PET-OMat-S (machine-learned potential) gives Pb2FeBiO6 [P4/mmm] a lowest optical phonon at the zone centre (negative if imaginary) of -115.3 cm⁻¹.
PBE predicts that NaAgO [F-43m, #216] (under biaxial strain of +2% in the (001) plane) has a lowest optical phonon at the zone centre (negative if imaginary) of 59.84 cm⁻¹.